DFT results

monoclinic SnPtSe<sub>4</sub> (C2/m, #12), (100) biaxial strain, ε = -1.2% | LDA (remark: doubtful) | electronic DOS in a window of about ±0.2 eV centered on the Fermi energy: 0.111 states/eV per atom
cubic Lu<sub>6</sub>AuIn (Pm-3, #200) | LDA | electronic DOS in a window of about ±0.2 eV centered on the Fermi energy: 1.252 states/eV per atom
trigonal CrMnSe<sub>2</sub> (P-3m1, #164) | LDA (remark: not the ground state; doubtful: the cell isn't fully relaxed) | electronic DOS in a window of about ±0.2 eV centered on the Fermi energy: 2.125 states/eV per atom | mean Fermi speed: 1.359 10⁵ m/s | max. atomic spin moment m<sub>s</sub>: 0.000 μ_B
monoclinic Pt<sub>2</sub>Pd<sub>2</sub>GeSi<sub>3</sub> (Pm, #6), -2.25% axial strain in the [010] direction | PBEsol | electronic DOS in a window of about ±0.2 eV centered on the Fermi energy: 0.288 states/eV per atom | strain-induced change in total energy: 2.121 meV atom⁻¹ | applied uniaxial stress (σ > 0 for tension): -1.960 GPa
hexagonal Ca<sub>3</sub>TiCAs<sub>2</sub> (P-6m2, #187) | PBEsol (remark: not the ground state) | electronic DOS in a window of about ±0.2 eV centered on the Fermi energy: 0.577 states/eV per atom | spin polarisation in the vicinity of the Fermi level: 13.71 % | max. atomic spin moment m<sub>s</sub>: 0.909 μ_B
WC-type molybdenum phosphide | LDA | electronic DOS in a window of about ±0.2 eV centered on the Fermi energy: 0.403 states/eV per atom | mean Fermi speed: 6.090 10⁵ m/s
rutile-type palladium(II) fluoride | r²SCAN+rVV10 | electronic DOS in a window of about ±0.2 eV centered on the Fermi energy: 0.784 states/eV per atom
hexagonal FeVS<sub>2</sub>Se<sub>2</sub> (P-6m2, #187) | rVV10 | electronic DOS in a window of about ±0.2 eV centered on the Fermi energy: 0.621 states/eV per atom | spin polarisation in the vicinity of the Fermi level: -27.61 % | max. atomic spin moment m<sub>s</sub>: 1.708 μ_B
tetragonal RbMnTe<sub>2</sub> (I-4m2, #119) | SCAN | electronic DOS in a window of about ±0.2 eV centered on the Fermi energy: 0.377 states/eV per atom | mean Fermi speed: 4.085 10⁵ m/s | spin polarisation in the vicinity of the Fermi level: 100 % | max. atomic spin moment m<sub>s</sub>: 4.156 μ_B
tetragonal TaNiIn<sub>2</sub> (I4/mmm, #139) | PW91 | electronic DOS in a window of about ±0.2 eV centered on the Fermi energy: 1.345 states/eV per atom | mean Fermi speed: 2.041 10⁵ m/s
tetragonal RuNiSi<sub>4</sub> (P4/mmm, #123) | r²SCAN | electronic DOS in a window of about ±0.2 eV centered on the Fermi energy: 0.345 states/eV per atom
trigonal TaWS<sub>2</sub>Se<sub>2</sub> (P3m1, #156) | PBE | electronic DOS in a window of about ±0.2 eV centered on the Fermi energy: 0.429 states/eV per atom
cubic AuAl (Fd-3m, #227) | PBEsol | electronic DOS in a window of about ±0.2 eV centered on the Fermi energy: 0.528 states/eV per atom | mean Fermi speed: 7.983 10⁵ m/s
L12 Ni3Fe (Pm-3m) | PBEsol | electronic DOS in a window of about ±0.2 eV centered on the Fermi energy: 0.718 states/eV per atom | mean Fermi speed: 3.077 10⁵ m/s | spin polarisation in the vicinity of the Fermi level: -57.15 % | max. atomic spin moment m<sub>s</sub>: 2.867 μ_B [experiment: ordered moment 2.97 μB (Cu3Au type, for Fe, ordered, neutron diffraction)]
tetragonal CaFe<sub>2</sub>P<sub>2</sub> (I4/mmm, #139) | PBEsol | electronic DOS in a window of about ±0.2 eV centered on the Fermi energy: 0.408 states/eV per atom | ħω_p (directional average): 3.579 eV | bare in-plane plasma frequency ω<sub>p</sub>,ab: 3.255 eV | bare c-axis plasma frequency ω<sub>p</sub>,c: 4.150 eV | directionally averaged resistivity–mean free path product: 16.69 10⁻¹⁶ Ω m² | product of resistivity and electron mean free path in the ab plane: 19.65 10⁻¹⁶ Ω m²
cubic Ni<sub>8</sub>CN (Fm-3m, #225) | r²SCAN | electronic DOS in a window of about ±0.2 eV centered on the Fermi energy: 1.322 states/eV per atom | spin polarisation in the vicinity of the Fermi level: -69.80 % | max. atomic spin moment m<sub>s</sub>: 0.823 μ_B